First-principles data

Task: estimate the ωB97M-V//r2SCAN+rVV10 result for the reaction Zr(HCOO)* + F* + HCOOH(g) → Zr(HCOO)2* + HF(g) at a top Zr atom (originally bonded to 6 F) on β-ZrF4(-111) (1.80 nm² cell) (remark: not checked against measurements).
Answer: energy change on ligand uptake 0.00 eV

Task: estimate the ωB97M-V//r2SCAN+rVV10 with a CCSD(T) cluster correction result for the reaction CH3(g) + H* → CH4(g) (abstraction by a radical) at a surface C atom on H-covered 4H-SiC(000-1) (0.98 nm² cell) (remark: r2SCAN+rVV10 missed its lab check on barriers).
Answer: activation barrier from the adsorbed state 0.46 eV, transition state energy with respect to the isolated reactants 0.35 eV, backward barrier from the adsorbed products 0.68 eV and energetic span δE, max(E_j − E_i) with state j after state i, desorption included 0.46 eV